| crystal | symmetry | system | theory | remark | net magnetic moment μ [μ_B/atom] | observed |
|---|---|---|---|---|---|---|
| KFe2As2 | I4/mmm | - | GGA-PBE | - | 0.31 | - |
| Co2Ru | P-3m1, #164 | (0001) slab, thickness t = 6.1 Å | GGA-PBEsol | not the ground state; doubtful | 0.84 | - |
| perovskite lutetium chromite | - | (100) slab, thickness t = 11.0 Å | GGA-PBEsol | not the ground state | 0.60 | - |
| SrFe2As2 (Sr-122) | I4/mmm, #139 | (101) slab, thickness t = 7.5 Å | GGA-PBE | - | 0.66 | - |
| CSTl2V | P-6m2, #187 | (11-20) slab, thickness t = 5.2 Å | r²SCAN | - | 0.20 | - |
| Ag3V | Pm-3m, #221 | (111) slab, thickness t = 4.8 Å | DFT-LDA | - | 0.87 | - |
| CoFe2O4 (cobalt ferrite) | Fd-3m, #227 | - | r²SCAN | - | 1.31 | saturation moment per atom 0.514 μB (inverse spinel) |
| AsEuPZn2 | P3m1, #156 | - | r²SCAN | - | 1.40 | - |